DFT results

crystal; space group; system; functional; relative coherence contribution to the lattice thermal conductivity at room temperature (BTE, machine-learned potential, mass of one element modified) [%]; four-phonon scattering fraction for heat-carrying phonons at room temperature (BTE, MLIP, one element's mass changed) [%]; mean free path Λ_50 at which the normalized cumulative κ_lat reaches 0.5 (BTE with an ML potential, one element's mass modified, T = 300 K) [nm]; a-axis lattice thermal conductivity at room temperature (BTE, machine-learned potential, atomic mass of one element modified) [W m-1 K-1]; lattice thermal conductivity along the b axis at room temperature from the Boltzmann transport equation using a machine-learning potential with the atomic mass of one element changed [W m-1 K-1]; c-axis κ_L at room temperature (MLIP, phonon BTE, one element's mass modified) [W m-1 K-1]
MgSb2O6; P42/mnm; temperature: 300, mass of: Sb, mass: 180.9; Boltzmann equation in PET-MAD, on a structure that the potential relaxed and DFT didn't, with Sb's mass set to 180.9; 0.97; 2.7; 113.8; 25.66; 25.66; 28.33
Y2CO2N2; P-3m1; temperature: 300, mass of: Y, mass: 178.5; Boltzmann equation in PET-MAD, on a structure that the potential relaxed and DFT didn't, with Y's mass set to 178.5; 2.37; 10.2; 30.5; 9.91; 9.91; 6.49
Mg2GeO4; Fd-3m; temperature: 300, mass of: Mg, mass: 58.7; Boltzmann equation in PET-OMat, on a structure that the potential relaxed and DFT didn't, with Mg's mass set to 58.7; 2.00; 3.0; 105.0; 24.51; 24.51; 24.51